Calculated properties

Formula; Symmetry; System; Method; Remark; Result
gas-phase reaction WF6 + SiH3OH → W(OSiH3)F5 + HF; -; "second reactant: a molecular model of a lone silanol, in its smallest model; surface modeled: silica"; CCSD(T)//ωB97X-D3(BJ); not checked against measurements; ΔrH(298 K) -22.8 kJ mol⁻¹
attack by HF(aq) on the SiON model cluster Si(OSiH3)3-NHSiH3 with rupture of the Si–N bond; -; 3 further explicit waters, etchant at 1 mol/L, associative path; ωB97M-V/C-PCM//B3LYP-D4; "this method missed its lab check; the change with temperature is unreliable; ωB97M-V's Si-N barriers are far below those from measured etch rates"; log10 of the per-bond transition state theory rate in s⁻¹ at 80 °C in 1 M etchant 1.4
a-InGaZnO4 obtained at a quenching rate of 270 K ps⁻¹; -; "O atom (bonded to 2 In and 1 Ga; 3.24 Å from the defect) at an O vacancy (charge +2; the missing O was bonded to 1 In and 2 Ga; nearest metals Ga at 1.6 Å, Ga at 2.1 Å, In at 2.3 Å, In at 3.3 Å and Zn at 3.6 Å)"; r2SCAN meta-GGA; "not checked against measurements; a learned potential made the glass; includes a lasting rearrangement of the glass; without the cell's charged background, about 0.2 eV higher per unit of positive charge; with the core hole its sign may differ"; "O 1s binding energy shift in the initial-state approximation, relative to the O mean in the pristine film 0.12 eV; initial-state contribution to the O 1s binding energy shift, referenced to the same atom with no defect present 0.29 eV"
HfZrO4; P21; Mg on Zr's site, an ordered alloy, in the growth that favours it most, with chemical potentials relative to the elements of -4.85 eV for Mg and -9.04 eV for Zr; r2SCAN with HSE06 band edges; not checked against measurements; "ΔEf(q = 0) with the Fermi energy at the VBM 3.08 eV; ΔEf(q = -1) with the Fermi energy at the VBM 4.45 eV; ΔEf(q = -2) with the Fermi energy at the VBM 5.58 eV; E_form (EF at midgap) -0.13 eV"
anatase-phase TiO2; -; (101) film at -2% biaxial strain, space group C2/m, the ideal anatase cell's axes; PBEsol on r2SCAN+rVV10 geometries; this method missed its lab check; "clamped-ion permittivity ε∞,a 6.64; electronic dielectric constant ε∞ along b 7.04; c-axis electronic dielectric constant 6.20"
the gas-phase reaction Ni(EtCp)2 → Ni(EtCp) + EtCp; -; -; rev-vdW-DF2//PBE0-D3(BJ); not checked against measurements; ΔrH(298 K) 346.4 kJ mol⁻¹
non-crystalline Ga-Zn oxide of metal composition Ga:Zn = 1:2; -; "Ga atom (neighbours O at 1.81, 1.86, 1.88 and 1.91 Å; nearest metal Zn at 2.84 Å; 4.48 Å from the defect) at an O vacancy (charge +1; the missing O was bonded to 2 Ga and 1 Zn; nearest metals Ga at 1.7 Å, Zn at 1.9 Å, Zn at 2.5 Å, Ga at 3.2 Å and Zn at 3.6 Å)"; HSE06 on r2SCAN geometries; "a learned potential made the glass; this form is never the stable one in HSE06"; "s contribution to the local spin moment in the PAW sphere 0.002 electrons; l = 1 projected spin population in the atom's PAW augmentation sphere 0.002 electrons; l = 2 spin population in the atom's PAW augmentation sphere 0.001 electrons"
gas-phase dissociative ionization e⁻ + GaCl2(NMe2) → GaCl2⁺ + NMe2 + 2 e⁻; -; -; CCSD(T)//ωB97X-D3(BJ); not checked against measurements; minimum energy thermochemically required for the reaction at 0 K 11.45 eV